DFT results

Formula, Symmetry, Functional, Calculated band gap [eV]
ZrGa2Al3, P-4m2, HISS, 0.0